First-principles data

Task: estimate the r²SCAN result for TaSrTeO6 (P-31c, trigonal).
Answer: 450 nm reflectance 26 %, 550 nm reflectance 22 %, 633 nm reflectance 16 % and 650 nm reflectance 16 %

Task: estimate the r2SCAN+U result for Na3LaMn3O3(AsO4)3 (P63/m).
Answer: Mn magnetic moment 3.34 μB